Calculated properties

crystal, case, functional, "isotropic principal value of the elastic dipole (positive if it expands the crystal) (charge +1, Fermi level at the valence band top) [eV]"
cubic GaAs, "Mo substituting for Ga (Mo_Ga), in its lowest form at each charge", r2SCAN, 2.4